DFT results

Formula, System, Method, Remark, Result
SiGe (F-43m) with Tl replacing 1.56% of the Ge atoms (3.7×10²⁰ cm⁻³), "atomically ordered alloy, regular array of charge-neutral dopants, local symmetry -43m, undoped lattice constants from r2SCAN", DFT-r2SCAN, not checked against measurements, mean radius R1 of the first coordination shell of Tl 2.527 Å; displacement of the Tl atom from its ideal lattice site 0.00 Å; mean nearest-neighbour distance at the substitution site in the pristine host 2.402 Å
"In₂O₃:Tl (Ia-3, 6.25% of In sites, [Tl] = 1.9×10²¹ cm⁻³)", "periodic array of neutral dopants, site beside 6 O, at the undoped r2SCAN lattice, site symmetry 2", DFT-r2SCAN, "not checked against measurements; another form is close in energy, and other methods may prefer it", mean radius R1 of the first coordination shell of Tl 2.261 Å; minimum nearest-neighbor bond length d_min of Tl 2.193 Å; maximum nearest-neighbour distance of Tl 2.297 Å; displacement of the Tl atom from its ideal lattice site 0.01 Å; mean nearest-neighbour distance at the substitution site in the pristine host 2.189 Å; mean lattice strain Δa/a on cell relaxation 0.276 %